Simulation summary

Ge on Cd's site in zinc-blende CdTe (F-43m) (charge +2, atom: Cd with 4 Te at 2.81 to 2.98 Å, 4.7 Å from the defect) was studied in HSE06 ΔSCF on r2SCAN geometries (remark: such values missed their lab check, which had only other elements), where its Cd 3d core-level shift relative to the perfect crystal equals 0.59 eV.
Within PBEsol ΔSCF on r2SCAN geometries, a F–Cd defect pair (F_N–Cd_Ga) in gallium nitride (GaN) (charge -1, atom: Cd with 3 N at 2.17 to 2.26 Å and 1 F at 2.24 Å, part of the defect) (remark: such values missed their lab check, which had only other elements) is found to have a ΔE_B(Cd 3d) relative to Cd_Ga (q = -1) of 0.18 eV.